{"formula": "Ag-for-Mo substitution in a freestanding 2H-phase MoSe2 monolayer", "xc": "r2SCAN+rVV10", "favoured charge state q for EF in the middle of the gap [e]": 0.00}
{"formula": "Cu", "sg": "Fm-3m", "case": "cleavage through a sheet of Te on Cu sites in the (100) plane, 3.92 Te per nm² or 1 per 4 primitive cells of the plane, neutral cell, cut between atomic planes 1.79 Å apart", "xc": "r2SCAN", "remark": "not checked against measurements", "change in unrelaxed cleavage energy per Te atom with respect to the pristine crystal [eV]": -1.82, "maximum traction under rigid separation [GPa]": 15.8, "peak traction change Δσ_max/σ_max,0 relative to the pure crystal [%]": -33.0}
{"formula": "one H atom on free-standing monolayer 1H-MoS2 with O in place of one S of the upper face", "xc": "r2SCAN+rVV10", "remark": "barely checked against measurements", "BE at the most stable site (vs. gas-phase atom, positive if bound) [eV]": 1.35, "ΔE relative to ½ H2, deepest site [eV]": 0.98, "deepest-site energy referenced to an adatom on the defect-free sheet [eV]": -0.59}
{"formula": "Mg substituting for Ga near the a-HfO2/a-InGaZnO4 interface", "case": "distance from interface 1 into the amorphous InGaZnO4: 3.1 Å", "xc": "TASK", "remark": "one site in one model; a metastable level in HSE06; the glass itself may hold the carrier; involves a charge at which the stack's own anions bond to each other; the same calculation in HSE06 missed its lab check", "(+1/0) charge transition level above the VBM of amorphous InGaZnO4 [eV]": 0.57}